Sr2Ca (I4/mmm, No. 139) by DFT-r2SCAN -> hyperbolic bandwidth 0.00 eV, avg. Im ε_inter for λ from 800 to 2500 nm 24